Computed values

Q: What does r2SCAN and HSE06 give for NpNa₄O₅ (space group #87)?
A: The electronic dielectric constant is 3.18, the ionic dielectric constant is 7.24, the optical refractive index is 1.78, the n_max − n_min is 0.058, the reflectance in the transparent region below the gap is 0.079 and the electronic polarizability is 12.9 Å³ per formula unit.

Task: estimate the HSE06 hybrid DFT result for Ag₂Sr₂SeSF₂ (space group #99).
Answer: electronic dielectric constant 4.72, optical refractive index 2.17, n_max − n_min 0.233, reflectance in the transparent region below the gap 0.137 and electronic polarizability 20.6 Å³ per formula unit

Q: What does HSE06 hybrid DFT give for ZrNbP₃O₁₂ (space group #161)?
A: The electronic dielectric constant is 2.96, the optical refractive index is 1.72, the n_max − n_min is 0.032, the reflectance in the transparent region below the gap is 0.070 and the electronic polarizability is 23.8 Å³ per formula unit.

Q: What does HSE06 hybrid DFT give for defect chalcopyrite In₂ZnTe₄?
A: The electronic dielectric constant is 8.27, the optical refractive index is 2.88, the n_max − n_min is 0.024, the reflectance in the transparent region below the gap is 0.234 and the electronic polarizability is 39.5 Å³ per formula unit.

Q: What does HSE06 hybrid DFT give for AgLaBaTeS₂ (space group #63)?
A: The electronic dielectric constant is 5.64, the optical refractive index is 2.37, the n_max − n_min is 0.183, the reflectance in the transparent region below the gap is 0.166 and the electronic polarizability is 26.3 Å³ per formula unit.

Q: What does r2SCAN meta-GGA give for AlInZnS₄ (space group #82)?
A: The electronic dielectric constant is 5.12, the ionic dielectric constant is 3.27, the optical refractive index is 2.26, the n_max − n_min is 0.030, the reflectance in the transparent region below the gap is 0.150 and the electronic polarizability is 21.7 Å³ per formula unit.

Q: What does r2SCAN meta-GGA give for Mg₂ScO₅B (space group #55)?
A: The electronic dielectric constant is 3.24, the ionic dielectric constant is 7.45, the optical refractive index is 1.80, the n_max − n_min is 0.042, the reflectance in the transparent region below the gap is 0.082 and the electronic polarizability is 9.19 Å³ per formula unit.

Task: estimate the HSE06 hybrid DFT result for In₂Ba₃O₅Cl₂ (space group #139).
Answer: electronic dielectric constant 3.69, optical refractive index 1.92, n_max − n_min 0.046, reflectance in the transparent region below the gap 0.100 and electronic polarizability 25.7 Å³ per formula unit

Q: What does HSE06 hybrid DFT give for CrInSe₃ (space group #62)?
A: The electronic dielectric constant is 7.23, the optical refractive index is 2.69, the n_max − n_min is 0.291, the reflectance in the transparent region below the gap is 0.210 and the electronic polarizability is 20.9 Å³ per formula unit.

Q: What does HSE06 hybrid DFT give for ZnMg₂As₂ (space group #156)?
A: The electronic dielectric constant is 10.7, the optical refractive index is 3.27, the n_max − n_min is 0.087, the reflectance in the transparent region below the gap is 0.283 and the electronic polarizability is 18.2 Å³ per formula unit.

Task: estimate the HSE06 hybrid DFT result for NiNa₂O₂ (space group #36).
Answer: electronic dielectric constant 3.43, optical refractive index 1.85, n_max − n_min 0.283, reflectance in the transparent region below the gap 0.089 and electronic polarizability 6.20 Å³ per formula unit

Q: What does HSE06 hybrid DFT give for Bi2CrO6 (space group Aea2)?
A: The electronic dielectric constant is 5.85, the optical refractive index is 2.42, the n_max − n_min is 0.097, the reflectance in the transparent region below the gap is 0.172 and the electronic polarizability is 18.4 Å³ per formula unit.

Q: What does HSE06 hybrid DFT give for Ag4TiS4 (space group I-42m)?
A: The electronic dielectric constant is 6.33, the optical refractive index is 2.52, the n_max − n_min is 0.104, the reflectance in the transparent region below the gap is 0.186 and the electronic polarizability is 29.9 Å³ per formula unit.

Task: estimate the HSE06 hybrid DFT result for SbF₅ (space group #15).
Answer: electronic dielectric constant 2.13, optical refractive index 1.46, n_max − n_min 0.035, reflectance in the transparent region below the gap 0.035 and electronic polarizability 5.24 Å³ per formula unit

Q: What does r2SCAN and HSE06 give for Fe₂TlS₃ (space group #11)?
A: The electronic dielectric constant is 6.95, the ionic dielectric constant is 12.8, the optical refractive index is 2.64, the n_max − n_min is 0.534, the reflectance in the transparent region below the gap is 0.203 and the electronic polarizability is 22.0 Å³ per formula unit.

Task: estimate the HSE06 hybrid DFT result for Na3AgS2 (space group Ibam).
Answer: electronic dielectric constant 3.67, optical refractive index 1.92, n_max − n_min 0.025, reflectance in the transparent region below the gap 0.099 and electronic polarizability 15.5 Å³ per formula unit

Task: estimate the HSE06 hybrid DFT result for HfMg₆O₈ (space group #225).
Answer: electronic dielectric constant 3.09, optical refractive index 1.76, n_max − n_min 0.000, reflectance in the transparent region below the gap 0.076 and electronic polarizability 15.4 Å³ per formula unit

Q: What does HSE06 hybrid DFT give for Pb₂TlCl₅ (space group #14)?
A: The electronic dielectric constant is 4.45, the optical refractive index is 2.11, the n_max − n_min is 0.030, the reflectance in the transparent region below the gap is 0.127 and the electronic polarizability is 27.7 Å³ per formula unit.

Q: What does r2SCAN meta-GGA give for PdNaPS₄ (space group #140)?
A: The electronic dielectric constant is 5.18, the ionic dielectric constant is 2.88, the optical refractive index is 2.28, the n_max − n_min is 0.841, the reflectance in the transparent region below the gap is 0.152 and the electronic polarizability is 23.2 Å³ per formula unit.

Task: estimate the HSE06 hybrid DFT result for NaCu3F7 (space group C2/c).
Answer: electronic dielectric constant 2.33, optical refractive index 1.53, n_max − n_min 0.078, reflectance in the transparent region below the gap 0.044 and electronic polarizability 9.58 Å³ per formula unit

Task: estimate the HSE06 hybrid DFT result for ZnK₂Te₂ (space group #72).
Answer: electronic dielectric constant 4.44, optical refractive index 2.11, n_max − n_min 0.208, reflectance in the transparent region below the gap 0.127 and electronic polarizability 22.2 Å³ per formula unit

Task: estimate the HSE06 hybrid DFT result for K₂Mg(H₂P₂O₇)₂·2H₂O (space group #2).
Answer: electronic dielectric constant 2.20, optical refractive index 1.48, n_max − n_min 0.042, reflectance in the transparent region below the gap 0.038 and electronic polarizability 24.3 Å³ per formula unit

Q: What does r2SCAN meta-GGA give for AgAsF6 (space group R-3)?
A: The electronic dielectric constant is 2.23, the ionic dielectric constant is 2.62, the optical refractive index is 1.49, the n_max − n_min is 0.016, the reflectance in the transparent region below the gap is 0.039 and the electronic polarizability is 7.77 Å³ per formula unit.

Q: What does r2SCAN meta-GGA give for ZnLu₂O₄ (space group #12)?
A: The electronic dielectric constant is 3.88, the ionic dielectric constant is 10.6, the optical refractive index is 1.97, the n_max − n_min is 0.063, the reflectance in the transparent region below the gap is 0.107 and the electronic polarizability is 10.9 Å³ per formula unit.

Task: estimate the r2SCAN and r2SCAN+rVV10 result for LuTlSe₂ (space group #166).
Answer: electronic dielectric constant 7.57, ionic dielectric constant 13.7, optical refractive index 2.75, n_max − n_min 0.155, reflectance in the transparent region below the gap 0.218 and electronic polarizability 18.0 Å³ per formula unit

Q: What does HSE06 hybrid DFT give for GeSe₂ (space group #72)?
A: The electronic dielectric constant is 5.50, the optical refractive index is 2.34, the n_max − n_min is 0.570, the reflectance in the transparent region below the gap is 0.162 and the electronic polarizability is 12.5 Å³ per formula unit.
As measured, GeSe2 (phase not stated) has a refractive index of 2.65 (at 589 nm, least principal value).

Task: estimate the r2SCAN meta-GGA result for CuAgY₂O₄ (space group #187).
Answer: electronic dielectric constant 4.63, ionic dielectric constant 5.49, optical refractive index 2.15, n_max − n_min 0.099, reflectance in the transparent region below the gap 0.134 and electronic polarizability 16.6 Å³ per formula unit

Q: What does HSE06 hybrid DFT give for Sn₂KBr₅ (space group #140)?
A: The electronic dielectric constant is 4.66, the optical refractive index is 2.16, the n_max − n_min is 0.272, the reflectance in the transparent region below the gap is 0.134 and the electronic polarizability is 32.3 Å³ per formula unit.

Q: What does HSE06 hybrid DFT give for Ca2LaRuO6 (space group Pc)?
A: The electronic dielectric constant is 4.67, the optical refractive index is 2.16, the n_max − n_min is 0.047, the reflectance in the transparent region below the gap is 0.135 and the electronic polarizability is 17.4 Å³ per formula unit.

Task: estimate the HSE06 hybrid DFT result for SrInMoF6 (space group P-31c).
Answer: electronic dielectric constant 2.55, optical refractive index 1.60, n_max − n_min 0.026, reflectance in the transparent region below the gap 0.053 and electronic polarizability 13.6 Å³ per formula unit

Q: What does HSE06 hybrid DFT give for Rb2NaBiF6 (space group Fm-3m)?
A: The electronic dielectric constant is 2.19, the optical refractive index is 1.48, the n_max − n_min is 0.000, the reflectance in the transparent region below the gap is 0.037 and the electronic polarizability is 12.3 Å³ per formula unit.

Task: estimate the r2SCAN meta-GGA result for LaSiO₃F (space group #190).
Answer: electronic dielectric constant 3.11, ionic dielectric constant 8.51, optical refractive index 1.76, n_max − n_min 0.001, reflectance in the transparent region below the gap 0.076 and electronic polarizability 7.78 Å³ per formula unit